At the derived from G0W0 from HSE06 level, Sr2BN2(N3) [P-6m2] (start: HSE06) shows an E_g(G0W0) − E_g(HSE06) of 1.26 eV.
According to derived from G0W0 from HSE06, Ba3Pt3F16 [P-1] has an E_g(G0W0) − E_g(HSE06) of 2.55 eV.
According to derived from G0W0 from HSE06, Cs2SrH4 [I4/mmm] (start: HSE06) has an E_g(G0W0) − E_g(HSE06) of 1.75 eV.
According to derived from G0W0 from HSE06, Rb3KS2 [P4_2/mcm] (start: HSE06) has an E_g(G0W0) − E_g(HSE06) of 1.24 eV.
At the derived from G0W0 from HSE06 level, Rb2Sn2O3 [R-3m] shows an E_g(G0W0) − E_g(HSE06) of 1.00 eV.
At the derived from spin-polarised G0W0 from HSE06 level, KCrS2 [R-3m] (start: HSE06) shows an E_g(G0W0) − E_g(HSE06) of 0.84 eV.
At the derived from G0W0 from HSE06 level, RbHSe [P4/nmm] (start: HSE06) shows an E_g(G0W0) − E_g(HSE06) of 1.70 eV.
According to derived from G0W0 from HSE06, Ba4O(IO6)(OH) [Amm2] has an E_g(G0W0) − E_g(HSE06) of 0.87 eV.
At the derived from G0W0 from HSE06 level, CsKH2 [I4_1/amd] (start: HSE06) shows an E_g(G0W0) − E_g(HSE06) of 1.80 eV.
According to derived from G0W0 from HSE06, Rb2O2 [P6_2] (start: HSE06) has an E_g(G0W0) − E_g(HSE06) of 1.62 eV.
At the derived from G0W0 from HSE06 level, La3NF6 [Imm2] shows an E_g(G0W0) − E_g(HSE06) of 1.08 eV.
At the derived from G0W0 from HSE06 level, K3HgCl3 [Pm-3m] shows an E_g(G0W0) − E_g(HSE06) of 2.24 eV.
According to derived from G0W0 from HSE06, Ba5H2Se3F10 [P1] has an E_g(G0W0) − E_g(HSE06) of 1.19 eV.
According to derived from G0W0 from HSE06, cubic CsSnCl3 [Pm-3m] has an E_g(G0W0) − E_g(HSE06) of 0.89 eV.
According to derived from G0W0 from HSE06, Cs3AgS2 [R-3c] has an E_g(G0W0) − E_g(HSE06) of 1.03 eV.
According to derived from G0W0 from HSE06, KNaO [Cmcm] has an E_g(G0W0) − E_g(HSE06) of 1.29 eV.